Relaxed structures from a DFT study of an ordered alloy with Ni on 1 of 16 Ru sites in Ru (P63/mmc); neutral Ru15Ni cell of symmetry P-6m2, in tension along [0001]

They can include metastable forms, forms that only their symmetry keeps from distorting, and reference structures, such as a clean host or a free molecule. Many lattices were held, and may come from another functional.

The crystal with its guest (Ru15Ni), relaxed in r2SCAN with the lattice free:
{"group": "P-6m2", "cell": {"a": 5.389, "c": 8.486}, "sites": [["Ni", "1a", 0, 0, 0], ["Ru", "1b", 0, 0, 0.5], ["Ru", "2i", "2/3", "1/3", 0.2507], ["Ru", "3j", 0.5001, 0.0003, 0], ["Ru", "3k", 0.0014, 0.5007, 0.5], ["Ru", "6n", 0.1645, 0.3291, 0.2497]]}

The crystal with its guest (Ru15Ni), relaxed in r2SCAN with its tensile strain held at 1% and its other strains free:
{"group": "P-6m2", "cell": {"a": 5.376, "c": 8.571}, "sites": [["Ni", "1a", 0, 0, 0], ["Ru", "1b", 0, 0, 0.5], ["Ru", "2i", "2/3", "1/3", 0.2508], ["Ru", "3j", 0.5002, 0.0003, 0], ["Ru", "3k", 0.0011, 0.5005, 0.5], ["Ru", "6n", 0.1647, 0.3294, 0.2501]]}

The crystal with its guest (Ru15Ni), relaxed in r2SCAN with its tensile strain held at 2.5% and its other strains free:
{"group": "P-6m2", "cell": {"a": 5.359, "c": 8.698}, "sites": [["Ni", "1e", "2/3", "1/3", 0], ["Ru", "1f", "2/3", "1/3", 0.5], ["Ru", "2h", "1/3", "2/3", 0.2508], ["Ru", "3j", 0.1668, 0.3336, 0], ["Ru", "3k", 0.1664, 0.3327, 0.5], ["Ru", "6n", 0.3368, 0.1684, 0.2507]]}

The crystal with its guest (Ru15Ni), relaxed in r2SCAN with its tensile strain held at 5% and its other strains free:
{"group": "P-6m2", "cell": {"a": 5.334, "c": 8.911}, "sites": [["Ni", "1a", 0, 0, 0], ["Ru", "1b", 0, 0, 0.5], ["Ru", "2i", "2/3", "1/3", 0.2506], ["Ru", "3j", 0.0003, 0.5001, 0], ["Ru", "3k", 0.5, 0.0001, 0.5], ["Ru", "6n", 0.1653, 0.3306, 0.2519]]}

The crystal with its guest (Ru15Ni), relaxed in r2SCAN with its tensile strain held at 7.5% and its other strains free:
{"group": "P-6m2", "cell": {"a": 5.313, "c": 9.123}, "sites": [["Ni", "1e", "2/3", "1/3", 0], ["Ru", "1f", "2/3", "1/3", 0.5], ["Ru", "2h", "1/3", "2/3", 0.2503], ["Ru", "3j", 0.1662, 0.3324, 0], ["Ru", "3k", 0.1669, 0.3338, 0.5], ["Ru", "6n", 0.3354, 0.1677, 0.2534]]}

The crystal with its guest (Ru15Ni), relaxed in r2SCAN with its tensile strain held at 8.75% and its other strains free:
{"group": "P-6m2", "cell": {"a": 5.301, "c": 9.229}, "sites": [["Ni", "1a", 0, 0, 0], ["Ru", "1b", 0, 0, 0.5], ["Ru", "2i", "2/3", "1/3", 0.2455], ["Ru", "3j", 0.0016, 0.5008, 0], ["Ru", "3k", 0.5007, 0.0014, 0.5], ["Ru", "6n", 0.1657, 0.3314, 0.2561]]}

The crystal with its guest (Ru15Ni), relaxed in r2SCAN with its tensile strain held at 12.5% and its other strains free:
{"group": "P-6m2", "cell": {"a": 5.262, "c": 9.547}, "sites": [["Ni", "1a", 0, 0, 0], ["Ru", "1b", 0, 0, 0.5], ["Ru", "2i", "2/3", "1/3", 0.2255], ["Ru", "3j", 0.0061, 0.5031, 0], ["Ru", "3k", 0.5022, 0.0044, 0.5], ["Ru", "6n", 0.1657, 0.3314, 0.2646]]}

The crystal with its guest (Ru15Ni), relaxed in r2SCAN with its tensile strain held at 10.81% and its other strains free:
{"group": "P-6m2", "cell": {"a": 5.28, "c": 9.404}, "sites": [["Ni", "1a", 0, 0, 0], ["Ru", "1b", 0, 0, 0.5], ["Ru", "2i", "2/3", "1/3", 0.2327], ["Ru", "3j", 0.0043, 0.5022, 0], ["Ru", "3k", 0.5017, 0.0034, 0.5], ["Ru", "6n", 0.1657, 0.3314, 0.261]]}

The crystal with its guest (Ru15Ni), relaxed in r2SCAN with its tensile strain held at 10% and its other strains free:
{"group": "P-6m2", "cell": {"a": 5.289, "c": 9.335}, "sites": [["Ni", "1a", 0, 0, 0], ["Ru", "1b", 0, 0, 0.5], ["Ru", "2i", "2/3", "1/3", 0.2373], ["Ru", "3j", 0.0034, 0.5017, 0], ["Ru", "3k", 0.5014, 0.0028, 0.5], ["Ru", "6n", 0.1658, 0.3317, 0.2591]]}

The crystal with its guest (Ru15Ni), relaxed in r2SCAN with its tensile strain held at 15% and its other strains free:
{"group": "P-6m2", "cell": {"a": 5.237, "c": 9.759}, "sites": [["Ni", "1a", 0, 0, 0], ["Ru", "1b", 0, 0, 0.5], ["Ru", "2i", "2/3", "1/3", 0.2199], ["Ru", "3j", 0.0068, 0.5034, 0], ["Ru", "3k", 0.5029, 0.0058, 0.5], ["Ru", "6n", 0.1654, 0.3309, 0.2696]]}

The crystal with its guest (Ru15Ni), relaxed in PBEsol with the lattice free:
{"group": "P-6m2", "cell": {"a": 5.365, "c": 8.46}, "sites": [["Ni", "1a", 0, 0, 0], ["Ru", "1b", 0, 0, 0.5], ["Ru", "2i", "2/3", "1/3", 0.2506], ["Ru", "3j", 0.5001, 0.0003, 0], ["Ru", "3k", 0.0013, 0.5007, 0.5], ["Ru", "6n", 0.1647, 0.3295, 0.2497]]}

The crystal with its guest (Ru15Ni), relaxed in PBEsol with its tensile strain held at 1% and its other strains free:
{"group": "P-6m2", "cell": {"a": 5.352, "c": 8.545}, "sites": [["Ni", "1a", 0, 0, 0], ["Ru", "1b", 0, 0, 0.5], ["Ru", "2i", "2/3", "1/3", 0.2506], ["Ru", "3j", 0.5001, 0.0002, 0], ["Ru", "3k", 0.001, 0.5005, 0.5], ["Ru", "6n", 0.1649, 0.3297, 0.25]]}

The crystal with its guest (Ru15Ni), relaxed in PBEsol with its tensile strain held at 2.5% and its other strains free:
{"group": "P-6m2", "cell": {"a": 5.335, "c": 8.672}, "sites": [["Ni", "1a", 0, 0, 0], ["Ru", "1b", 0, 0, 0.5], ["Ru", "2i", "2/3", "1/3", 0.2506], ["Ru", "3j", 0.5001, 0.0001, 0], ["Ru", "3k", 0.0005, 0.5003, 0.5], ["Ru", "6n", 0.1651, 0.3303, 0.2506]]}

The crystal with its guest (Ru15Ni), relaxed in PBEsol with its tensile strain held at 5% and its other strains free:
{"group": "P-6m2", "cell": {"a": 5.311, "c": 8.883}, "sites": [["Ni", "1a", 0, 0, 0], ["Ru", "1b", 0, 0, 0.5], ["Ru", "2i", "2/3", "1/3", 0.2504], ["Ru", "3j", 0.0003, 0.5002, 0], ["Ru", "3k", 0.5, 0, 0.5], ["Ru", "6n", 0.1655, 0.331, 0.2517]]}

The crystal with its guest (Ru15Ni), relaxed in PBEsol with its tensile strain held at 7.5% and its other strains free:
{"group": "P-6m2", "cell": {"a": 5.289, "c": 9.095}, "sites": [["Ni", "1a", 0, 0, 0], ["Ru", "1b", 0, 0, 0.5], ["Ru", "2i", "2/3", "1/3", 0.25], ["Ru", "3j", 0.0007, 0.5003, 0], ["Ru", "3k", 0.5002, 0.0004, 0.5], ["Ru", "6n", 0.1658, 0.3316, 0.2533]]}

The crystal with its guest (Ru15Ni), relaxed in PBEsol with its tensile strain held at 10% and its other strains free:
{"group": "P-6m2", "cell": {"a": 5.266, "c": 9.306}, "sites": [["Ni", "1e", "2/3", "1/3", 0], ["Ru", "1f", "2/3", "1/3", 0.5], ["Ru", "2h", "1/3", "2/3", 0.2422], ["Ru", "3j", 0.1657, 0.3314, 0], ["Ru", "3k", 0.1676, 0.3353, 0.5], ["Ru", "6n", 0.3343, 0.1672, 0.2582]]}

The crystal with its guest (Ru15Ni), relaxed in PBEsol with its tensile strain held at 8.75% and its other strains free:
{"group": "P-6m2", "cell": {"a": 5.278, "c": 9.201}, "sites": [["Ni", "1a", 0, 0, 0], ["Ru", "1b", 0, 0, 0.5], ["Ru", "2i", "2/3", "1/3", 0.2459], ["Ru", "3j", 0.0014, 0.5007, 0], ["Ru", "3k", 0.5006, 0.0011, 0.5], ["Ru", "6n", 0.1659, 0.3319, 0.2556]]}

The crystal with its guest (Ru15Ni), relaxed in PBEsol with its tensile strain held at 12.5% and its other strains free:
{"group": "P-6m2", "cell": {"a": 5.24, "c": 9.518}, "sites": [["Ni", "1a", 0, 0, 0], ["Ru", "1b", 0, 0, 0.5], ["Ru", "2i", "2/3", "1/3", 0.2282], ["Ru", "3j", 0.0048, 0.5024, 0], ["Ru", "3k", 0.5015, 0.003, 0.5], ["Ru", "6n", 0.1658, 0.3315, 0.2633]]}

The crystal with its guest (Ru15Ni), relaxed in PBEsol with its tensile strain held at 15% and its other strains free:
{"group": "P-6m2", "cell": {"a": 5.215, "c": 9.729}, "sites": [["Ni", "1a", 0, 0, 0], ["Ru", "1b", 0, 0, 0.5], ["Ru", "2i", "2/3", "1/3", 0.2208], ["Ru", "3j", 0.0059, 0.5029, 0], ["Ru", "3k", 0.5016, 0.0032, 0.5], ["Ru", "6n", 0.166, 0.332, 0.2671]]}

The crystal with its guest (Ru15Ni), relaxed in PBEsol with its tensile strain held at 17.5% and its other strains free:
{"group": "P-6m2", "cell": {"a": 5.19, "c": 9.941}, "sites": [["Ni", "1e", "2/3", "1/3", 0], ["Ru", "1f", "2/3", "1/3", 0.5], ["Ru", "2h", "1/3", "2/3", 0.2169], ["Ru", "3j", 0.1635, 0.327, 0], ["Ru", "3k", 0.1685, 0.337, 0.5], ["Ru", "6n", 0.3351, 0.1675, 0.2712]]}

The crystal with its guest (Ru15Ni), relaxed in PBEsol with its tensile strain held at 11.19% and its other strains free:
{"group": "P-6m2", "cell": {"a": 5.254, "c": 9.407}, "sites": [["Ni", "1a", 0, 0, 0], ["Ru", "1b", 0, 0, 0.5], ["Ru", "2i", "2/3", "1/3", 0.2334], ["Ru", "3j", 0.0039, 0.5019, 0], ["Ru", "3k", 0.5013, 0.0026, 0.5], ["Ru", "6n", 0.166, 0.3319, 0.2605]]}

The crystal with its guest (Ru15Ni), relaxed in RPBE with the lattice free:
{"group": "P-6m2", "cell": {"a": 5.452, "c": 8.592}, "sites": [["Ni", "1a", 0, 0, 0], ["Ru", "1b", 0, 0, 0.5], ["Ru", "2i", "2/3", "1/3", 0.2506], ["Ru", "3j", 0.5001, 0.0001, 0], ["Ru", "3k", 0.0012, 0.5006, 0.5], ["Ru", "6n", 0.1648, 0.3295, 0.2501]]}

The crystal with its guest (Ru15Ni), relaxed in RPBE with its tensile strain held at 1% and its other strains free:
{"group": "P-6m2", "cell": {"a": 5.44, "c": 8.678}, "sites": [["Ni", "1a", 0, 0, 0], ["Ru", "1b", 0, 0, 0.5], ["Ru", "2i", "2/3", "1/3", 0.2506], ["Ru", "3j", 0.5, 0.0001, 0], ["Ru", "3k", 0.0008, 0.5004, 0.5], ["Ru", "6n", 0.1649, 0.3299, 0.2505]]}

The crystal with its guest (Ru15Ni), relaxed in RPBE with its tensile strain held at 2.5% and its other strains free:
{"group": "P-6m2", "cell": {"a": 5.423, "c": 8.807}, "sites": [["Ni", "1a", 0, 0, 0], ["Ru", "1b", 0, 0, 0.5], ["Ru", "2i", "2/3", "1/3", 0.2506], ["Ru", "3j", 0, 0.5, 0], ["Ru", "3k", 0.0003, 0.5001, 0.5], ["Ru", "6n", 0.1652, 0.3304, 0.2512]]}

The crystal with its guest (Ru15Ni), relaxed in RPBE with its tensile strain held at 5% and its other strains free:
{"group": "P-6m2", "cell": {"a": 5.399, "c": 9.022}, "sites": [["Ni", "1a", 0, 0, 0], ["Ru", "1b", 0, 0, 0.5], ["Ru", "2i", "2/3", "1/3", 0.2505], ["Ru", "3j", 0.0004, 0.5002, 0], ["Ru", "3k", 0.5001, 0.0003, 0.5], ["Ru", "6n", 0.1656, 0.3311, 0.2524]]}

The crystal with its guest (Ru15Ni), relaxed in RPBE with its tensile strain held at 7.5% and its other strains free:
{"group": "P-6m2", "cell": {"a": 5.378, "c": 9.237}, "sites": [["Ni", "1a", 0, 0, 0], ["Ru", "1b", 0, 0, 0.5], ["Ru", "2i", "2/3", "1/3", 0.25], ["Ru", "3j", 0.0009, 0.5005, 0], ["Ru", "3k", 0.5003, 0.0007, 0.5], ["Ru", "6n", 0.1659, 0.3317, 0.2542]]}

The crystal with its guest (Ru15Ni), relaxed in RPBE with its tensile strain held at 8.75% and its other strains free:
{"group": "P-6m2", "cell": {"a": 5.367, "c": 9.344}, "sites": [["Ni", "1a", 0, 0, 0], ["Ru", "1b", 0, 0, 0.5], ["Ru", "2i", "2/3", "1/3", 0.246], ["Ru", "3j", 0.0017, 0.5008, 0], ["Ru", "3k", 0.5007, 0.0013, 0.5], ["Ru", "6n", 0.1659, 0.3318, 0.2563]]}

The crystal with its guest (Ru15Ni), relaxed in RPBE with its tensile strain held at 15% and its other strains free:
{"group": "P-6m2", "cell": {"a": 5.303, "c": 9.881}, "sites": [["Ni", "1a", 0, 0, 0], ["Ru", "1b", 0, 0, 0.5], ["Ru", "2i", "2/3", "1/3", 0.2209], ["Ru", "3j", 0.0062, 0.5031, 0], ["Ru", "3k", 0.5025, 0.0049, 0.5], ["Ru", "6n", 0.1656, 0.3313, 0.2694]]}

The crystal with its guest (Ru15Ni), relaxed in RPBE with its tensile strain held at 11.23% and its other strains free:
{"group": "P-6m2", "cell": {"a": 5.341, "c": 9.557}, "sites": [["Ni", "1a", 0, 0, 0], ["Ru", "1b", 0, 0, 0.5], ["Ru", "2i", "2/3", "1/3", 0.2313], ["Ru", "3j", 0.0044, 0.5022, 0], ["Ru", "3k", 0.5017, 0.0033, 0.5], ["Ru", "6n", 0.1659, 0.3318, 0.2621]]}

The crystal with its guest (Ru15Ni), relaxed in RPBE with its tensile strain held at 10% and its other strains free:
{"group": "P-6m2", "cell": {"a": 5.355, "c": 9.452}, "sites": [["Ni", "1a", 0, 0, 0], ["Ru", "1b", 0, 0, 0.5], ["Ru", "2i", "2/3", "1/3", 0.2378], ["Ru", "3j", 0.0034, 0.5017, 0], ["Ru", "3k", 0.5013, 0.0026, 0.5], ["Ru", "6n", 0.166, 0.332, 0.2595]]}

The crystal with its guest (Ru15Ni), relaxed in RPBE with its tensile strain held at 17.5% and its other strains free:
{"group": "P-6m2", "cell": {"a": 5.281, "c": 10.096}, "sites": [["Ni", "1a", 0, 0, 0], ["Ru", "1b", 0, 0, 0.5], ["Ru", "2i", "2/3", "1/3", 0.2167], ["Ru", "3j", 0.0067, 0.5034, 0], ["Ru", "3k", 0.5031, 0.0063, 0.5], ["Ru", "6n", 0.1654, 0.3307, 0.2739]]}

The crystal with its guest (Ru15Ni), relaxed in RPBE with its tensile strain held at 12.5% and its other strains free:
{"group": "P-6m2", "cell": {"a": 5.329, "c": 9.666}, "sites": [["Ni", "1e", "2/3", "1/3", 0], ["Ru", "1f", "2/3", "1/3", 0.5], ["Ru", "2h", "1/3", "2/3", 0.2268], ["Ru", "3j", 0.164, 0.3279, 0], ["Ru", "3k", 0.1687, 0.3374, 0.5], ["Ru", "6n", 0.3351, 0.1676, 0.2649]]}
